crystal; symmetry; case; functional; remark; electron effective mass m* [m0]
InGaS2; P63mc; sheet, 3 layers; vdW-DF-cx; -; 0.20
Al2MnV; F-43m; -; r2SCAN+rVV10; doubtful; 0.53
TaRhO4; P2/c; -; BEEF-vdW; -; 0.71
RhAgCs2F6; Fm-3m; -; MS1; -; 0.81
BiAc2Li4Rb2Sb3; Cm; -; DFT-r2SCAN; doubtful; 0.66
IrSbP; P21/c; -; WC; doubtful; 0.49
Sr2SiGeF2; Cm; -; DFT-PBEsol; doubtful; 0.29
GaAlSe3; Cmc21; -; r2SCAN+D3(BJ); -; 0.20